First-principles data

crystal, case, theory, atoms-in-molecules (AIM) Bader charge of Al [e], total ligand charge by Bader partitioning [e], Δz of the Al atom (positive outward) [Å], shortest aluminum–surface bond length [Å], remaining back-bond count of the Al atom to the surface
defective α-AlF3(01-12) surface with one AlF3 added as an ad-unit, "added Al atom (originally bonded to 5 F) carrying 1 en (en = ethylenediamine), 1.92 nm² surface cell", r²SCAN+rVV10, 2.60, 0.10, 0.63, 1.79, 2